TaNb3As2P2 (space group Cm, #8), (001)-plane biaxial strain: -3.6% by MACE-MPA-0 (machine-learned potential) -> energy relative to the unstrained structure 49.25 meV/atom, direction-averaged in-plane stress σip (positive for tension) -13.55 GPa
HfPdAl2 intermetallic (space group P4/mmm, #123) by LDA -> density of states within about 0.2 eV of the Fermi energy 0.422 states/eV per atom, ⟨vF⟩ 6.047 10⁵ m/s
Ni3In2Bi intermetallic (space group P-6m2, #187) by SevenNet-0 (machine-learned potential) -> mean atomic volume 18 Å³/atom
TiMoCo2 intermetallic (space group Cmmm, #65) by MACE-MPA-0 (machine-learned potential) -> lowest ω_opt(Γ) (< 0 if imaginary) 63.95 cm-1